DFT results

| Compound | Symmetry | System | Theory | Remark | Result |
|---|---|---|---|---|---|
| 2H-Ge | - | Al_Ge, 1 out of 36 | AM05 | doubtful: it includes the strain energy of another functional's geometry | substitution energy 0.37 eV |
| CoNiSi4 | R-3m | Ni_Si[0] (10-fold site), cell size N_atoms = 24 | PBEsol | - | density of states within about 0.4 eV of the Fermi level 0.351 states/eV per atom |
| Fe(110) surface | Fm-3m | 3.6 Å thick film | PBEsol | doubtful | density of states within about 0.2 eV of the Fermi level 2.286 states/eV per atom |
| β-Ga2O3 | C2/m | (100) surface, 6.0 Å film | PBE+D3(BJ) | - | ionization potential 7.17 eV |
| Au5CuSn6 | C2/m | - | r2SCAN+SOC | - | density of states within about 0.4 eV of the Fermi level 0.365 states/eV per atom |
| MnB | - | (001) film, about 8 Å thick | r2SCAN | - | net moment 1.22 μB per atom |
| HfZrN2I2 | R3m | - | PBE+D3(BJ) | - | lattice constant a 3.690 Å; lattice constant c 31.18 Å |
| cubic Ag2O(111) surface | Pn-3m | 10.9 Å thick film | PET-MAD-S 1.6 (machine-learned potential) | - | surface energy 0.66 J/m² |